formula & symmetry & system & theory & remark & result \\
\hline
Ag$_{4}$OI$_{2}$ & I4/mmm & fixed Na$_{4}$OI$_{2}$ cell & PBEsol & - & nearest-neighbor distance averaged over all atoms 2.526 angstrom; first-shell ⟨d⟩ at the Ag site 2.347 angstrom \\
tetragonal Ruddlesden-Popper Sr3Hf2O7 & I4/mmm & -0.8% biaxial strain in the (001) plane & PBE & - & conduction-band effective mass 0.51 m0 \\
ScAg$_{2}$ & I4/mmm & - & r2SCAN+rVV10 & - & density of states within about 0.2 eV of the Fermi energy 0.382 states/eV per atom \\
TiPtSi & Pnma & (001) in-plane biaxial strain of -0.8% & PET-OMAD-S (machine-learned potential) & - & lowest ω$_{opt}$(Γ) (< 0 if imaginary) 80.81 1/cm \\
Cd$_{2}$ZnS$_{2}$Se & P3m1 & uniaxial [11$\bar{2}$0] strain of +1.2% & Stillinger-Weber (force field) & - & volume 24.3 Å^3/atom \\
Pb$_{2}$TiRuO$_{6}$ & P4/mmm & - & LDA & - & density of states within about 0.2 eV of the Fermi energy 0.369 states/eV per atom; arithmetic mean of the Voigt and Reuss shear moduli 90.02 GPa; E$_{VRH}$ 237.0 GPa; elastic constant C$_{11}$ 318.6 GPa; elastic constant C$_{12}$ 160.8 GPa; elastic constant C$_{13}$ 151.1 GPa \\
CdMnSeTe & R3m & - & PBE & not the ground state & net spin moment 1.25 μB per atom \\
L12 PtNi3 & Pm-3m & on the lattice of PtCu3 & r2SCAN & - & density of states within about 0.2 eV of the Fermi energy 1.319 states/eV per atom; Fermi velocity averaged over the Fermi surface 2.752 10⁵ m/s; spin polarization near E$_{F}$ -74.83 %; highest spin moment of any atom 0.920 μ_B \\
PdPt$_{3}$Si$_{4}$ & Amm2 & uniaxial [010] strain of +2% & PBE & - & density of states within about 0.2 eV of the Fermi energy 0.143 states/eV per atom \\
NbMo & P2/m & - & r2SCAN & - & volume 16.7 Å^3/atom \\
In$_{5}$P$_{2}$As$_{3}$ & R3m & - & GFN1-xTB (tight binding) & - & lowest ω$_{opt}$(Γ) (< 0 if imaginary) 17.26 1/cm \\
Sc$_{3}$AlGe & Pm$\bar{3}$m & - & LDA & - & arithmetic mean of the Voigt and Reuss shear moduli 41.89 GPa; E$_{VRH}$ 104.6 GPa; elastic constant C$_{11}$ 191.6 GPa; elastic constant C$_{12}$ 8.22 GPa; elastic constant C$_{44}$ 23.26 GPa; Voigt-Reuss-Hill Poisson ratio ν$_{VRH}$ 0.249 \\